r2SCAN+rVV10 gives the (010) face of silicon monoselenide (SiSe) (Cmc21, #36) an ionization energy of 4.95 eV.

r2SCAN+rVV10 gives zincblende beryllium polonide a shear modulus of 35 GPa and a Young's modulus of 86 GPa.

r2SCAN+rVV10 predicts that Hg2ScIn3Sn2S12 (Imm2) has a calculated band gap of 1.35 eV.

r2SCAN+rVV10 predicts that barium orthotitanate (Ba2TiO4) (I4/mmm, #139) has a shear modulus of 59 GPa and a Young's modulus of 152 GPa.

r²SCAN predicts that Mg3Pd6Ga2Bi (I4/mmm, #139) has a density of 8.83 g/cm³, a cohesive energy of 3.75 eV/atom and a states at Fermi level of 0.419 per eV per atom.

r²SCAN gives NaCuSe (P63/mmc, #194) a net magnetic moment of 0.00 μB/atom.

r²SCAN predicts that CoNi5 (P-6m2) has a largest atomic moment of 2.02 μB, a magnetisation of 1.02 T, a size of the spin polarisation at Fermi level of 77 % and a lead of parallel spins over the best other order of 16 meV per magnetic atom.

r2SCAN+D4 predicts that LaHgSb (Cmcm, #63) has a net magnetic moment of 0.00 μB/atom.

r2SCAN+rVV10 predicts that TlTaF8 (C2/m) has a density of 5.07 g/cm³, an energy above competing phases of 56 meV/atom and a cohesive energy of 4.64 eV/atom.

the study of a defect in HSE06 (with r2SCAN's lattice and size correction) gives interstitial H in LiGaGeO4 (R3) a formation energy of interstitial H⁺ at the valence-band top, from H2 gas, by HSE06 of -2.48 eV.

r²SCAN gives CsCu2VSe4 (Ama2) a bulk modulus of 22 GPa.

r²SCAN predicts that Ta3BeB5 (Amm2, #38) has a bulk modulus of 296 GPa.

r²SCAN gives Zn2SnGe2O8 (C2/c) a density of 5.99 g/cm³ and a cohesive energy of 4.52 eV/atom.

HSE06+D3 predicts that ordered MgSe0.2S0.8 (C2/m, #12) has a net magnetic moment of 0.00 μB/atom.

r2SCAN+D4 gives BiSb4Te2 (R-3m, #166) a density of 7.06 g/cm³, an energy above competing phases of 36 meV/atom and a states at Fermi level of 0.39 per eV per atom.

r²SCAN gives a (102)-oriented CsCdAl2As3 surface (Ama2, #40) a surface energy of 0.43 J/m2.

r2SCAN+rVV10 gives Na2CdTiSe4 (Pc, #7) a net magnetic moment of 0.00 μB/atom.

r²SCAN predicts that the (31-1) surface of SrAl4O7 (C2/c) has a surface energy of 1.34 J/m2.

r2SCAN+U gives CeNi2O4 (P4/nmm, #129) a shear modulus of 67 GPa and a Young's modulus of 177 GPa.

r²SCAN gives ordered In0.2Al0.8 (R-3m, #166) a volume of 18.3 Å³/atom.

r²SCAN gives HfTiZn3Ga2Ge (Pmmm, #47) a density of 8.50 g/cm³, an energy above competing phases of 39 meV/atom, a cohesive energy of 3.49 eV/atom and a states at Fermi level of 0.29 per eV per atom.

r2SCAN+rVV10 predicts that CsV6Sb6 (C2/m, #12) has a volume of 23.3 Å³/atom.

HSE gives tricalcium tungstate (Ca3WO6) (P21/c, #14) a calculated least direct gap of 4.91 eV.

r²SCAN gives a neutral Ga vacancy defect (VGa) in ScRh3Ga2 (P-3m1, #164) (Ga-rich regime) a formation energy of 2.10 eV.